Simulation summary

Cu2O(100) with 5.6 bridging OH/nm² (model of native copper oxide), tetrakis(dimethylamido)hafnium adsorbed on a full inhibitor layer of 3-hexyne (bound by hexyne + H* → C6H11*; 2.8 per nm²), less one molecule per cell,, slab cell with a surface area of 1.43 nm² / HSE06-D3(BJ)//r²SCAN+rVV10 (remark: not checked against measurements) / molecular ΔE_ads (negative for binding): -0.89 eV